Calculated properties

Within DD-PBE0 on HSE06 geometries, the Ga<sub>Al</sub>–V<sub>Al</sub> center in wurtzite aluminium nitride (space group P6<sub>3</sub>mc) (charge 0, spin 3/2, about Cs symmetry, nucleus: Al with 4 N at 1.86 to 1.89 Å, 3.76 Å from the atom with the most spin, mean of 2 alike) (remark: the isotropic part lacks core polarization) is found to have an a<sub>iso</sub>(²⁷Al) of -8.20 MHz and an axial part b of the aluminum-27 hyperfine interaction (A∥ = A<sub>iso</sub> + 2b) of 0.44 MHz.